Calculated properties

Compound  Symmetry  Method  Result
rhombohedral PbAsO3Br  R-3, No. 148  a calculation of effective masses (r2SCAN on HSE06+D3's structure, without spin-orbit coupling)  hole mass in the lightest direction 1.28 mₑ; hole mass in the heaviest direction 1.57 mₑ; holes' distance to the next band at their edge 0.58 eV; electrons' least distance to the next band, among the states near their edge 1.23 eV; holes' least distance to the next band, among the states near their edge 0.26 eV
hexagonal Sr3SbBO3  P6_3/mmc, No. 194  r2SCAN  hole mass in the lightest direction 3.08 mₑ; hole mass in the heaviest direction 4.90 mₑ; density-of-states mass of the holes 6.86 mₑ; holes' distance to the next band at their edge 0.00 eV; holes' least distance to the next band, among the states near their edge 0.00 eV; distance from the holes' edge to the other spin's 0.00 eV
Pb2Cd(PO4)2  C2/c  r2SCAN+rVV10  hole mass in the lightest direction 3.20 mₑ; hole mass in the heaviest direction 4.49 mₑ; density-of-states mass of the holes 8.15 mₑ; holes' distance to the next band at their edge 0.14 eV; holes' least distance to the next band, among the states near their edge 0.04 eV; distance from the holes' edge to the other spin's 0.00 eV